DFT results

crystal; system; theory; remark; ⁶³Cu anisotropic hyperfine constant b (A∥ = a + 2b) [MHz]
B4 zinc(II) oxide; silicon-on-zinc substitution neighboring a copper-on-zinc substitution, charge +2, spin 1/2, about C1 symmetry, nucleus: Cu with 3 O at 1.88 to 1.89 Å, part of the defect and with the most spin; HSE06; "transition-metal guests' couplings missed their lab check; the orbital term is left out, and may be large"; -284